DFT (r2SCAN) gives hexagonal BN [P6₃mc] (WZ, (0001)[11̄00] shear loading, other σ_ij = 0) (remark: not checked against measurements; approximate; only a few wavevectors were tested) an ideal strength (true stress, limited by elastic instability) of 72.3 GPa and a shear strain (engineering) at the first loss of stability of 27.6 %.

DFT (r2SCAN) predicts that Ag [Fm-3m] (in shear on (001) along [110], other stresses relaxed) (remark: not checked against measurements; approximate; only a few wavevectors were tested) has an ideal strength (true stress, limited by elastic instability) of 4.10 GPa and a shear strain (engineering) at the first loss of stability of 12.7 %.

DFT (r2SCAN) gives cubic ZrN [Fm3̄m] (pulled along [111] under a steady isostatic pressure of 4 GPa, otherwise free to deform, stress and strain zeroed after pressurization) (remark: not checked against measurements; approximate; only a few wavevectors were tested) a Cauchy stress at the first lattice instability (soft-phonon type) of 64.3 GPa and a tensile engineering strain at first instability of 20.1 %.